- alpha-Al2O3, yttrium at the aluminum position complexed with magnesium at the aluminum position, charge +2, spin 3/2, about C1 symmetry, nucleus: O with 3 Al at 1.87 to 2.02 Å, 4.75 Å from the atom with the most spin: PBEsol on HSE06 geometries isotropic hyperfine interaction with the oxygen-17 nucleus -7.25 MHz, A_dip(¹⁷O) (A∥ = A_iso + 2A_dip) -24.8 MHz, ¹⁷O CQ -7.16 MHz, atomic spin population (Voronoi partitioning) 0.470 electrons
- first intermediate in the aqueous cleavage of the Si-O bond of Si(CH3)2-O in the ring Si(CH3)2O(SiH2O) (a cluster model of a low-k organosilicate) by HF with H3O⁺, 3 further explicit waters, etchant at 1 mol/L, its parts already together, associative path; at this point: adduct: ωB97M-V/SMD//B3LYP-D4 Wiberg bond index of the Si–O bond to the leaving group 0.60, IAO partial charge of the central Si 1.69 e, leaving O atom charge (IAO) -0.96 e, Wiberg bond index (WBI) for the new Si-F bond 0.40
- Ga2O3 in the amorphous phase, Ga atom (bonded to 4 O; to 5 O without the defect; 2.88 Å from the defect) at an O vacancy holding two H (charge +2; as one H on metal and a hydroxyl; the missing O was bonded to 3 Ga; nearest metals Ga at 1.7 Å, Ga at 2.1 Å, Ga at 2.9 Å, Ga at 3.3 Å and Ga at 3.4 Å): HSE06 on r2SCAN geometries (remark: such values missed their lab check; a learned potential made the glass; the sign means little, as η is near 1) C_Q (e²qQ/h) of ⁷¹Ga 29.0 MHz
- V at the coincidence interface of Cu(111) with bcc Ta(110), areal solute density 1/0.78 nm⁻², commensurate 14:10 surface cells, θ = 10.2°, ε(Ta) = 3.1%, -2.7%: PBEsol (remark: the same calculation in r2SCAN missed its lab check; an idealized interface, with no sites tried inside the Ta; the conductor would break within itself first) Rice-Wang embrittlement energy per solute atom, signed negative for embrittlers and positive for cohesion enhancers, solute ending up on the Cu fracture surface 0.51 eV
- 4H-SiC(000-1) with one H per top C atom, after an uptake of 2.0 HF nm⁻², reaction HF(g) → HF(surface, split or whole), simulation cell with a 0.98 nm² cross-section parallel to the surface: RPBE//r2SCAN+rVV10 (remark: r2SCAN+rVV10 missed its lab check on metals; a rebuilt layer, which a real surface needn't reach; on the hexagonally stacked one of this polytype's two terraces) mean ΔE_rxn from zero up to this coverage -0.53 eV, mean reaction energy between 1.0 nm⁻² and this coverage -0.51 eV
- CH3CH(CH3)OH adsorbed on Ru(0001) precovered with 1.3 hfac per nm², 1.59 nm² cell, hfac: hexafluoroacetylacetonate: rev-vdW-DF2 shortest O–Ru bond length between adsorbate and surface 2.15 angstrom, max. C-C bond length (adsorbate) 1.52 angstrom, C–O bond distance in the adsorbate 1.47 angstrom
- luzonite-type Ga0.75Al0.25As, beryllium at the gallium position, ordered alloy, at the chemical-potential limit that minimizes the defect formation energy, μ_Be = -0.1 eV and μ_Ga = -0.6 eV referenced to the elements: r2SCAN with HSE06 band edges + a hydrogenic model with r2SCAN's band mass (remark: not checked against measurements) defect formation energy ΔHD,q (q = 0, EF = EV) 0.62 eV
- a 2-atom Ta cluster on bare C54-TiSi2(001), lowest form found, including any reaction with the surface: r2SCAN+rVV10 (remark: this method missed its lab check; may include a change of the surface itself; it reacts with the surface, and a lower structure may well be missing; the thin slab distorts; the surface is metastable, as it has a lower form) energy gain per atom on clustering of isolated adatoms (positive if clustering is favorable) -0.75 eV, energy per metal atom referenced to the bulk phase of the metal -0.34 eV, mean adsorption energy per atom relative to free atoms (positive = exothermic) 8.64 eV
- short-circuited CoAl(110)/wurtzite AlN(0001)/CoAl(110) capacitor, 8 cation planes thick, CsCl-type CoAl strained to fit the film, abrupt single-domain model, polarized from bottom to top, with one N vacancy in the outermost layer at the bottom interface, one per 42 Å², neutral cell: r2SCAN+rVV10 (remark: not checked against measurements) nearest N-to-vacancy distance (relaxed) 2.87 angstrom, nearest Co-to-vacancy distance (relaxed) 1.66 angstrom, nearest Al-to-vacancy distance (relaxed) 1.73 angstrom
- wet-etch step in which H2SO4 in water breaks the Ga-O bond of the Ga2O3 cluster model Ga(OH)2(H2O)-OGa(OH)2(H2O), +3 explicit H2O, 1 M etchant in already associated form, alternative to the lowest route found, entering ligand binds the metal first: LC-ωPBE-D3(BJ)/SMD//B3LYP-D4 (remark: this method missed its lab check; the metal has fewer neighbors than in many solids, so may react far more easily than its film; the metal may hold too few waters; ωB97M-V's barriers on metals are below measured ones; forms with a further bridge, which can be much lower, were left out) largest free energy barrier at 25 °C measured from the reactants or any preceding minimum 55.0 kJ/mol
- bare Si0.75Ge0.25(001)-2×1, band of the Si-Si stretch of SiH bonded to two Cl and Si (mixed with the symmetric Si-Cl stretch of Cl bonded to Si; motion of the slab's own bonds; one mode per cell) at the reacting site after the step SiH2Cl2(g) → SiHCl2* + H* (at the two atoms of one dimer (bare Si and bare Si)), cell covering 2.4 square nanometres: PBEsol (remark: not checked against measurements; the product may have lower forms; rough, from few k-points) in-plane IR intensity per cell (x + y) 3.8 km/mol
- the reaction Si2H6* → 2 SiH3* on Ni/Si-terminated NiSi(111) precovered with 1.9 (EtCp) per nm², 1.54 nm² cell: harmonic transition-state theory on rev-vdW-DF2 (remark: this method missed its lab check on clean surfaces' barriers; the barrier may be far too high, as the top wasn't joined to the reactant; no saddle, as the path falls straight to the products) log₁₀ of the forward rate constant kf (s⁻¹) at 200 °C 6.5, log₁₀ of the forward rate constant kf (s⁻¹) at 300 °C 7.1, log₁₀ of the forward rate constant kf (s⁻¹) at 400 °C 7.5, base-10 logarithm of the per-site reverse rate constant in s⁻¹ at 300 °C and unit coverages -3.7
- cubic BAs (F-43m), boron vacancy defect complexed with silicon at the boron position, most stable geometry for each charge state: HSE06 (remark: not checked against measurements) (−1/−2) defect level above the top of the valence band 1.23 eV, rate of change with pressure of ET − EV for the (-1/-2) level 2 meV/GPa, d[EC − ε(-1/-2)]/dP -8 meV/GPa
- indium gallium oxide (amorphous, 1 In per 2 Ga), O atom (bonded to 3 Ga at 1.85 to 2.28 Å), no defects, quench #6: HSE06 on r2SCAN geometries (remark: such values missed their lab check; a learned potential made the glass; the sign means little, as η is near 1) ¹⁷O C_Q -5.02 MHz
- gas-phase reaction B(SiCl3)Cl2 → BCl2 + SiCl3: a collision-limit estimate on CCSD(T)//PBE0-D3(BJ) (remark: not checked against measurements) log10 of the upper limit to the high-pressure-limit rate constant (s⁻¹) at 200 °C -21.1, log10 of the upper limit to the high-pressure-limit rate constant (s⁻¹) at 300 °C -14.0, log10 of the upper limit to the high-pressure-limit rate constant (s⁻¹) at 400 °C -9.1
- surface reaction MoF6* + SiI3* → MoF5* + SiFI3* on the mixed Mo/Si-terminated (110) surface of tetragonal MoSi2: RPBE//rev-vdW-DF2 (remark: the path may rise further; only an estimate, as no saddle converged) activation barrier from reactants adsorbed at infinite separation 0.85 eV